| formula | symmetry | case | functional | remark | result |
|---|---|---|---|---|---|
| LaAuCu2 | R3m | (11-20) surface, 4.3 Å film | HSE | - | work function 3.79 eV |
| NbCr2 | P63/mmc | (10-10) surface, 8.4 Å film | r²SCAN | - | mean distance to the nearest neighbour 2.425 Å; distance between the film's outermost nuclei 6.806 Å; shortest distance between two atoms 2.169 Å |
| Hf₅Sn₃ | P6₃/mcm | neutral B at an interstitial site, calculated in a cell of 32 atoms | LDA | - | density of states within about 0.4 eV of the Fermi level 0.597 states/eV per atom |
| Zr₂InN(001) surface | Cmcm | 9.2 Å thick film | GGA-PBEsol | - | surface energy 1.39 J/m² |
| GeSbTe₃ | R3̄ | 2D sheet, 2 ML | HSE06+D3 | - | computed band gap 0.89 eV |
| HfPt₂S₃Se₃ | P3m1 | P replacing S (site 1 of 3), site fraction 1/12 | r2SCAN+rVV10 | doubtful: the moment doesn't fit the electron count, so bands are partly filled on this k-mesh | net spin moment of the cell 0.561 μB; largest spin moment on one atom 0.087 μB |
| TaNbInC | P-6m2 | Zr substituting for Ta, 1 in 8 | r²SCAN | - | lattice constant a 3.180 Å; lattice constant c 14.46 Å; mean distance from the doped site to its 3 nearest neighbours 2.267 Å; change in volume per atom 0.919 % |
| ScMoO₂(112̄0) surface | R3̄m | 7.6 Å thick film | vdW-DF-cx | - | density of states within about 0.2 eV of the Fermi level 0.424 states/eV per atom |
| Ta₂NbB₆ | P3̄1m | neutral vacancy on the Ta sublattice, calculated in a cell of 27 atoms | rMS-RPBEl | - | density of states within about 0.4 eV of the Fermi level 0.231 states/eV per atom |
| Hf₄AlP(100) surface | I422 | 16.3 Å thick film | MS1 | - | density of states within about 0.2 eV of the Fermi level 0.497 states/eV per atom |
| Y4BSe3 | Cmmm | - | PET-OMat-S (machine-learned potential) | - | bulk modulus 74 GPa |
| Sc₄Pt₂AuAg | R3̄m | neutral vacancy on the Pt sublattice, calculated in a cell of 32 atoms | GGA-PBEsol | - | density of states within about 0.4 eV of the Fermi level 0.796 states/eV per atom |